Compound	Symmetry	Method	Result
Mn2FeF8	I-42m	r2SCAN+U	magnetisation 0.38 T; spin polarisation at Fermi level 100 %
MoCoGe (molybdenum cobalt germanide)	Pnma	r2SCAN	magnetisation 0.29 T; spin polarisation at Fermi level 36 %
Sr<sub>6</sub>Ga<sub>2</sub>N (strontium gallium nitride)	Fm-3m	r2SCAN	magnetisation 0.10 T; spin polarisation at Fermi level -44 %
Ti<sub>5</sub>MnRu<sub>4</sub> intermetallic	P4/mmm	r2SCAN	magnetisation 0.045 T; spin polarisation at Fermi level -37 %
ZrFe6Al6	Immm	r2SCAN	magnetisation 0.78 T; spin polarisation at Fermi level -10 %
KGeVSe3	P21/m	r2SCAN+rVV10	magnetisation 0.16 T
Y<sub>2</sub>Ni<sub>4</sub>Ga<sub>3</sub>Sn intermetallic	P-4m2	r2SCAN	magnetisation 0.047 T; spin polarisation at Fermi level -5 %
KMgNpCl6	P-31c	r2SCAN+rVV10	magnetisation 0.18 T
CoB (cobalt boride)	I4<sub>1</sub>/amd	r2SCAN	magnetisation 0.23 T; spin polarisation at Fermi level -26 %
PdPt<sub>2</sub>Cu intermetallic	R-3m	r2SCAN	magnetisation 0.14 T; spin polarisation at Fermi level -36 %
ScNi<sub>9</sub>In<sub>2</sub> intermetallic	R-3m	r2SCAN	magnetisation 0.23 T; spin polarisation at Fermi level -52 %
Ta<sub>4</sub>Fe<sub>3</sub> intermetallic	P6/mmm	r2SCAN	magnetisation 0.54 T; spin polarisation at Fermi level 23 %